DFT results

Al5As3Bi2 [R3m] was studied in PBE0, where its cell volume per atom equals 26.2 Å³/atom.
Within WC, CdZn₃S₃Te [#8] is found to have a cell volume per atom of 23.0 Å³/atom.
Ta₃Mo₅ [#123] was studied in r²SCAN+D3(BJ)+SOC, where its cell volume per atom equals 16.2 Å³/atom.
Within PET-OMAD-S (machine-learned potential), Al5P3As2 [Imm2] (at 2 GPa) is found to have a cell volume per atom of 20.9 Å³/atom.
Within SevenNet-l3i5 (machine-learned potential), Ni₂AuIn [#123] is found to have a cell volume per atom of 15.1 Å³/atom.
Within DFT (PBEsol), TiTa2Nb3 [P4/mmm] (-3% uniaxial strain along [110]) is found to have a cell volume per atom of 17.3 Å³/atom.
Within optB88-vdW, stannite Cu₂CdSiTe₄ is found to have a cell volume per atom of 29.4 Å³/atom.
Within DFT (PBEsol), LaScNi2Sn2 [P-3m1] (at 1 GPa) is found to have a cell volume per atom of 20.1 Å³/atom.